Simulation summary

Formula & Symmetry & Case & Theory & Remark & Result \\
\hline
bare Mo(110) surface & - & MoOF4 adsorbed on a full inhibitor layer of butanethiol (bound by BuSH → C4H9S* + ½ H2; 5.9 per nm²), less one molecule per cell,, 1.54 nm² cell & transition-state theory on optB88-vdW//r²SCAN+rVV10 & not checked against measurements; it binds more strongly between the inhibitors; the adsorbed precursor is ionized, so this holds only at about one per cell; with estimated vibrations & Arrhenius parameter E$_a$ of molecular desorption at 400 °C 1.28 eV; lg(k$_{des}$/s⁻¹), molecular desorption, T = 250 °C 3.5; lg(k$_{des}$/s⁻¹), molecular desorption, T = 400 °C 6.3; lg(k$_{des}$/s⁻¹), molecular desorption, T = 550 °C 8.0 \\
gaseous PtBr & - & name: platinum monobromide & B2GP-PLYP-D3(BJ)//ωB97X-D3(BJ) & not checked against measurements & adiabatic IE 9.32 eV \\
Si$_{0.5}$Ge$_{0.5}$(100) 2×1 with a single Cl bonded to each dimer atom & - & etch step (*Si)2GeCl2 + Cl(g) → (*Si)GeCl3 + *Si• (Cl• breaking the Ge-Si back bond, from the Ge side; once the site has reacted with 1 Cl2), at a site where one Ge atom starts bonded to Cl at 2.14, Cl at 2.24, Si at 2.37, Si at 2.46 Å, 1.22 nm² cell & r²SCAN+rVV10 & not checked against measurements; includes the strain of a crowded layer; its electronic state is in doubt; one random arrangement of the alloy; without the halogen atom's spin-orbit coupling & reaction energy from the separated reactants to the product, at the best site found -2.26 eV \\
CH$_2$C* → CHC* + H* on Ni(111) & - & - & rev-vdW-DF2 & this method missed its lab check & activation energy from the adsorbed reactant 0.84 eV \\
CNH adsorbed on Si/Ti-terminated C54-TiSi2(131) (axes a < b < c) & - & - & RPBE//rev-vdW-DF2 & the same calculation in rev-vdW-DF2 missed its lab check & ΔE$_f$ (vs. CH$_4$(g), NH$_3$(g), H$_2$(g)) 2.02 eV \\
beta-Si$_3$N$_4$ & - & ($\mathrm{C_{Si}}$ + $\mathrm{O_{N}}$) complex, charge 0, spin 1/2, on the N site with 3 Si at a mean 1.73 Å, about Cs symmetry, nucleus: Si with 4 N at 1.73 to 1.78 Å, 2.9 Å from the atom with the most spin, mean of 2 alike & r²SCAN on HSE06 geometries & - & net spin within the atom's Voronoi cell 0.026 electrons \\
complex of a Ga vacancy and added H near the a-Al$_2$O$_3$/a-InGaZnO$_4$ heterointerface & - & 2.2 Å into the amorphous InGaZnO4 from interface 1 & TASK & one site in one model; a metastable level in HSE06; the glass itself may hold the carrier; the passivant doesn't stay bonded at the defect; includes a wider rearrangement of the stack; an unsure charge correction; its depth differs with its charge; the same calculation in HSE06 missed its lab check & Fermi level above the amorphous InGaZnO$_4$ VBM at which charge states -1 and -2 have equal formation energy 0.43 eV \\
corundum (Al$_2$O$_3$) & - & ($\mathrm{V_{O}}$ + $\mathrm{H_{i}}$) complex, charge -1, C1 symmetry, local vibrational mode: the 3rd highest of 3 & r²SCAN & - & proportion of the vibrational mode's kinetic energy localised on the hydrogen of the defect 0.75; fraction of the mode's kinetic energy on a nearby O atom 0.07; vibration angle of the defect's H atom with respect to the c-axis 64 ° \\
AlMe2(OiPr) adsorbed on Ru(0001), with a full layer of H in fcc hollows & - & coverage 0.99 per nm², reacted: split into AlC4H10O (on Ru) and CH4 (with H from the surface, unbound), 1 Al-C bond opened & r²SCAN+rVV10 & not checked against measurements; counts from the monomer, though the vapour can be largely dimers; other products may be lower & reactive adsorption energy from the gas (negative if exothermic) -1.98 eV \\
(111)-oriented CoSi$_2$ with a bare surface ending in the atomic planes Si, Co, Si & - & N atom (bonded to 2 C and Zr) of intact adsorbed Zr(NMe2)4, coverage 0.91 per nm² & r²SCAN on r²SCAN+rVV10 geometries & - & N Bader charge (ground state) -1.28 e \\
HfZrO$_4$ & Pc & ($\mathrm{V_{Hf}}$ + $\mathrm{V_{O}}$) complex, polar orthorhombic phase, Hf and Zr in alternate (001) planes, charge -1, spin 1/2, on the O site with 2 Hf and 1 Zr at a mean 2.11 Å, about C1 symmetry, nucleus: O with 2 Hf at 2.06 to 2.13 Å, 1 O at 2.22 Å and 1 Zr at 2.23 Å, 2.22 Å from the atom with the most spin & HSE & this charge is never the stable one & p-orbital spin population in the atom's PAW sphere 0.251 electrons \\
amorphous InGaZnO$_4$ (a-InGaZnO$_4$) & - & Zn atom (neighbours O at 1.97, 1.98, 2.11, 2.12 and 2.20 Å; nearest metal Zn at 2.83 Å), defect-free, quenched sample 7 & LAK ΔSCF on r²SCAN geometries & not checked against measurements; a learned potential made the glass & ΔBE(Zn 2p) relative to the Zn mean in the defect-free film -0.24 eV \\
MoCl$_3$ adsorbed on the Si-terminated (10$\bar{1}$1) surface of hexagonal MoSi$_2$ & - & - & rev-vdW-DF2 & this method missed its lab check; the surface itself rearranges; some starts fell apart, so it may be short-lived & chemisorption or physisorption energy (negative if bound) -3.82 eV; formation energy relative to Mo(s), HCl(g) and H$_2$(g) -2.73 eV \\
CH$_3$NH$_2$* → CH$_3$* + NH$_2$* over the Si-terminated (011) facet of RhSi (MnP-type structure, b < a < c) & - & - & harmonic transition-state theory on RPBE//rev-vdW-DF2 & - & log₁₀ of the forward rate constant k$_f$ (s⁻¹) at 200 °C -5.7; log₁₀ of the forward rate constant k$_f$ (s⁻¹) at 300 °C -2.4; log₁₀ of the forward rate constant k$_f$ (s⁻¹) at 400 °C 0.0; common logarithm of the rate constant of the back reaction in s⁻¹ per site, at 300 °C and unit coverages -11.4; log10 γ at 300 °C, γ = reaction probability per gas-surface collision -12.6 \\
CH$_3$OH adsorbed on the Mo/N-terminated (001) surface of β-Mo$_2$N & - & - & rev-vdW-DF2 & this method missed its lab check on binding energies & Gibbs free energy change on adsorption (harmonic) at 200 °C and 10 Pa 0.21 eV; Gibbs free energy change on adsorption (harmonic) at 300 °C and 10 Pa 0.45 eV; Gibbs free energy change on adsorption (harmonic) at 400 °C and 10 Pa 0.68 eV \\
amorphous In-Ga-Zn oxide (In:Ga:Zn = 1:1:4) & - & O vacancy (charge +1) & r²SCAN & not checked against measurements; a learned potential made the glass; such forms are almost never the stable ones; some sites may ionize in a larger cell & average overall EPR linewidth (standard deviation) from In, Ga and H hyperfine interactions for 21 sites 74.2 mT; narrowest overall EPR linewidth (standard deviation) from In, Ga and H hyperfine interactions across 21 sites 3.4 mT; highest root-mean-square width of the overall ESR hyperfine envelope from In, Ga and H nuclei among 21 sites 402.8 mT; 1σ spread of ΔB$_{rms}$ for the full ESR pattern from In, Ga and H hyperfine splittings (21 sites) 92.3 mT \\